[LAK on r2SCAN geometries] indium zinc oxide (amorphous, 1 In per 2 Zn), H atom (neighbours Zn at 1.68 Å (which has 3 O), In at 1.95 Å (4 O); nearest O at 2.85 and 2.93 Å) at an O vacancy holding two H (charge +2; as one H on metal and a hydroxyl; the missing O was bonded to 2 In and 2 Zn; nearest metals Zn at 1.9 Å, In at 2.4 Å, Zn at 2.7 Å, In at 2.7 Å and Zn at 3.1 Å) (remark: such values missed their lab check, which had only other elements; a learned potential made the glass): C_Q (e²qQ/h) of ²H = 0.043 MHz, asymmetry parameter η of the electric field gradient tensor = 0.75